Calculated properties

[GGA-PBE] Ga3As2Sb (Imm2, orthorhombic), -3% (100) biaxial strain: atomic volume = 24.7 Å³/atom
[r2SCAN meta-GGA] RhPtAl2 (P4/mmm, tetragonal): atomic volume = 13.8 Å³/atom
[GGA-PBEsol] Sr2ZrHfO6 (P4/mmm, tetragonal), at a pressure of 8 GPa: atomic volume = 13.3 Å³/atom
[LDA+SOC] SnPtS2Se2 (P2/m): atomic volume = 20.9 Å³/atom
[PET-OMAD-S (machine-learned potential)] CdZn3S2Se2 (P3m1, trigonal): atomic volume = 22.1 Å³/atom
[r2SCAN meta-GGA] HfWVC3 (P3m1, trigonal): atomic volume = 10.5 Å³/atom
[MACE-MPA-0 (machine-learned potential)] BiSbSe3 (R3m, rhombohedral), at a pressure of 8 GPa: atomic volume = 24.1 Å³/atom
[SevenNet-l3i5 (machine-learned potential)] BaSrHfZrO6 (F-43m, cubic): atomic volume = 14.8 Å³/atom